Task: estimate the RPBE result for an ordered alloy with Sb substituting for 1 of 8 N atoms in AlN (P6₃mc, No. 186) (hexagonal wurtzite, P3m1-symmetric Al₈N₇Sb cell with no net charge, stretched along [0001], free of lateral and shear stress) (remark: not checked against measurements; earlier instabilities weren't tested; the crystal gives way abruptly).
Answer: ideal tensile strength (first peak of the true stress) 18.4 GPa and engineering tensile strain at the peak stress 9.1 %